Simulation summary

monoclinic IrCu$_{2}$Al$_{6}$ [#10] / r2SCAN meta-GGA / shortest center-to-vertex distance in the Al coordination polyhedron 2.474 Å / maximum first-shell bond length around aluminum 3.009 Å
monoclinic aluminum orthoniobate / GGA-PBE / shortest center-to-vertex distance in the Al coordination polyhedron 1.862 Å / maximum first-shell bond length around aluminum 1.991 Å
monoclinic In$_{2}$Al$_{2}$N$_{3}$As [#8] / GGA-PBEsol / shortest center-to-vertex distance in the Al coordination polyhedron 1.874 Å / maximum first-shell bond length around aluminum 2.035 Å
Ga4AlAs5 [Cm] / GGA-PBE / shortest center-to-vertex distance in the Al coordination polyhedron 2.484 Å / maximum first-shell bond length around aluminum 2.484 Å